crystal, symmetry, functional, computed band gap [eV], experiment
B2 lead sulphide, -, r²SCAN, 0.00, PbS (Fm-3m): band gap = 0.41 eV (direct)
CsCr2NS2, P4/mmm, GGA-PBE, 0.00, -
Ca2SeBr2, P-3m1, r²SCAN+rVV10, 3.63, -
Cd1 K2 Sb2 Sr1, No. 26, HSE, 0.86, -
F2 O11 Te4, No. 15, r²SCAN, 1.26, -
Cu1 Eu1 Ir1, No. 74, GGA-PBE, 0.00, -
Ir7 Lu4 Si6, No. 229, r²SCAN, 0.00, -
Cs3 I1 O4, No. 44, HSE, 3.45, -